Calculated properties

- MoRhP (Pnma, no. 62), (010) surface, 3.9 Å film: r2SCAN meta-GGA mean distance to the nearest neighbour 2.341 Å, distance between the film's outermost nuclei 2.621 Å, shortest distance between two atoms 2.302 Å
- BaCa2Mg2In2 (R-3m), Ge substituting for In, 1 in 8: SevenNet-0 (machine-learned potential) substitution energy -0.43 eV